Simulation summary

At the DFT-r2SCAN level, Pd$_{5}$Sr$_{4}$As$_{5}$ [#63] shows an average Bader volume of Sr of 18.6 Å³, an average Bader volume of Pd of 22.7 Å³ and an average Bader volume of As of 24.3 Å³. At the DFT-r2SCAN level, NiWSrP$_{2}$ [#119] shows an average Bader volume of Sr of 18.9 Å³, an average Bader volume of W of 16.4 Å³, an average Bader volume of Ni of 12.7 Å³ and an average Bader volume of P of 22.5 Å³. According to r2SCAN+rVV10, C12H20Cl2PtS2 [P21/c] has an average Bader volume of Pt of 22.4 Å³, an average Bader volume of C of 8.3 Å³, an average Bader volume of H of 6.4 Å³, an average Bader volume of S of 20.5 Å³ and an average Bader volume of Cl of 31.7 Å³. According to r2SCAN+rVV10, C6H6N2OS2 [P21] has an average Bader volume of C of 10.8 Å³, an average Bader volume of H of 5.3 Å³, an average Bader volume of O of 18.7 Å³, an average Bader volume of N of 15.7 Å³ and an average Bader volume of S of 20.8 Å³. According to DFT-r2SCAN, Ga$_{4}$ScLa [#191] has an average Bader volume of La of 23.9 Å³, an average Bader volume of Sc of 12.3 Å³ and an average Bader volume of Ga of 21.4 Å³. At the DFT-r2SCAN level, Sr13Ca2 [P-1] shows an average Bader volume of Sr of 51.3 Å³ and an average Bader volume of Ca of 76.9 Å³. At the DFT-r2SCAN level, Nb₂WMn [Fm3̄m] shows an average Bader volume of Nb of 15.1 Å³, an average Bader volume of W of 20.5 Å³ and an average Bader volume of Mn of 13.8 Å³. At the r2SCAN+rVV10 level, TaNiS5 [Cmcm] shows an average Bader volume of Ni of 9.1 Å³, an average Bader volume of Ta of 11.0 Å³ and an average Bader volume of S of 21.9 Å³. At the DFT-r2SCAN level, CoRuAlSi [Pmmm] shows an average Bader volume of Co of 13.5 Å³, an average Bader volume of Ru of 18.5 Å³, an average Bader volume of Al of 4.2 Å³ and an average Bader volume of Si of 11.0 Å³. According to DFT-r2SCAN, Ga$_{2}$Zn$_{2}$Cu$_{2}$Sc [#12] has an average Bader volume of Sc of 11.9 Å³, an average Bader volume of Cu of 13.4 Å³, an average Bader volume of Zn of 14.3 Å³ and an average Bader volume of Ga of 19.1 Å³. At the DFT-r2SCAN level, Rh$_{2}$BaGe$_{2}$ [#139] shows an average Bader volume of Ba of 26.3 Å³, an average Bader volume of Rh of 19.9 Å³ and an average Bader volume of Ge of 20.5 Å³. According to DFT-r2SCAN, Sr4In3Ga [Pmm2] has an average Bader volume of Sr of 23.4 Å³, an average Bader volume of In of 46.2 Å³ and an average Bader volume of Ga of 42.0 Å³.